Computed values

non-polar orthorhombic (Pbcn) HfO2, clamped to the polar phase's (011) plane at +3% biaxial strain, in its own lowest orientation
functional: r2SCAN+rVV10
effective coordination number of Hf: 5.9
mean bond length around Hf: 2.084 angstrom
effective coordination number of O: 2.9
mean bond length around O: 2.084 angstrom

Hf$_{0.5}$Zr$_{0.5}$O$_2$, polar orthorhombic phase (Pca21), (011) film, -2% epitaxial strain, one Hf$_{16}$Zr$_{16}$O$_{64}$ SQS supercell
functional: r2SCAN+rVV10
effective coordination number of Hf: 6.8
mean bond length around Hf: 2.120 angstrom
effective coordination number of Zr: 6.8
mean bond length around Zr: 2.133 angstrom
effective coordination number of O: 3.4
mean bond length around O: 2.125 angstrom